Simulation summary

HSE06 on r2SCAN geometries gives a Zn atom (with a share of the trapped electrons; neighbours O at 2.06, 2.10 and 2.24 Å; nearest metal Zn at 2.57 Å; 1.67 Å from the defect) at an O vacancy (charge 0; the missing O was bonded to 1 In and 2 Zn; nearest metals Zn at 1.7 Å, Zn at 1.7 Å, In at 2.5 Å, Ga at 3.6 Å and Zn at 3.6 Å) in amorphous InGaZnO4 (cooled at 270 K/ps) (remark: such values missed their lab check; a learned potential made the glass) a quadrupole coupling C_Q of ⁶⁷Zn of 19.8 MHz and a field-gradient asymmetry η of 0.81.